First-principles data

1. α-alane (aluminium hydride), (0001)-plane biaxial strain: -0.8%: r²SCAN (remark: without LO-TO splitting) ω_max(Γ) 2071 1/cm
2. SiSn (space group P-3m1): PET-OMAD-S (machine-learned potential) softest optical mode frequency at q = 0 (negative if unstable) 61.17 1/cm
3. Eu-Co-Al compound EuCo₂Al₉ (space group P6/mmm), +4.5% strain applied along the [1-100] axis: r²SCAN density of states N(E) averaged over approximately EF ± 0.4 eV 0.486 states/eV per atom, spin polarization near the Fermi level 58.65 %, largest on-site spin moment 6.571 Bohr magnetons
4. hafnium tungsten oxide HfWO₄ (space group P4/mmm): PBEsol ρ 11.66 g/cm^3, ⟨dNN⟩ 2.127 Å, cell length a 3.534 Å, lattice constant c 4.859 Å, mean bond length between the W site and its 4 nearest neighbours 2.118 Å
5. double perovskite Ba2FeMoO6 (space group Fm-3m), -0.75% uniaxial strain along [111]: PBEsol calculated band gap 0.00 eV
6. scandium indium aluminum oxide ScIn₂AlO₆ (space group R3), constrained to the ScGa₂AlO₆ lattice: r²SCAN electron effective mass 0.41 m_0
7. In₂GeSiO₇ (space group Cm), (001)-plane biaxial strain: -1.5%: r²SCAN calculated minimum direct band gap 3.305 eV
8. calcium lanthanum titanium oxide CaLa₂TiO₆ (space group P2₁/c), +1.5% strain applied along the [010] axis: PBEsol strain energy 1.280 meV per atom, applied uniaxial stress (σ > 0 for tension) 2.213 GPa
9. barium calcium titanium oxide Ba₂CaTi₃O₉ (space group P-3m1): r²SCAN electron effective mass 0.62 m_0
10. B2 FeCo (space group Pm-3m), under 15 GPa pressure: PBEsol total magnetic moment per atom 2.21 Bohr magnetons per atom; vs expt.: FeCo (Pm-3m) at ambient pressure: saturation moment per atom = 2.4 μB (nearly complete atomic order)
11. SiGe (space group Pmm2), (001)-plane biaxial strain: +1.6%: PBE+SOC calculated minimum direct band gap 0.437 eV
12. baddeleyite-type hafnium dioxide, (001)-plane biaxial strain: +2.4%: PET-MAD-S 1.6 (machine-learned potential) strain energy 16.91 meV per atom, direction-averaged in-plane stress σip (positive for tension) 9.557 GPa
13. YGaO3 (space group P63/mmc): PBE bulk elastic modulus 160 GPa
14. Sb₂Se₂Te (space group R-3m), (0001)-plane biaxial strain: -1%: PBE+D3(BJ) softest optical mode frequency at q = 0 (negative if unstable) 58.53 1/cm
15. indium aluminum nitride InAlN₂ (space group I-42d), (001)-plane biaxial strain: +3.6%: GW (G0W0@PBE) calculated minimum direct band gap 2.050 eV; vs expt.: Al0.5In0.5N (alloy, wurtzite, P63mc): optical gap = 2.56 eV (film, sputtered on sapphire, degenerate n-type 10^20-10^21 cm-3, Burstein-Moss shifted)
16. VFeN₂Cl₂ (space group P-6m2), uniaxial strain ∥ [1-100]: +2%, transverse dimensions constant: rev-vdW-DF2 density of states N(E) averaged over approximately EF ± 0.2 eV 0.456 states/eV per atom, spin polarization near the Fermi level 19.88 %, largest on-site spin moment 3.411 Bohr magnetons, strain energy 3.254 meV per atom, applied uniaxial stress (σ > 0 for tension) 3.550 GPa